r²SCAN run on AlInO6Y2 [P2_1/c] (remark: doubtful) finished: hole eff. mass (directional harmonic avg.) = 2.537 m_e
TASK run on ZnSiN2 [I-42d] finished: hole eff. mass (directional harmonic avg.) = 1.180 m_e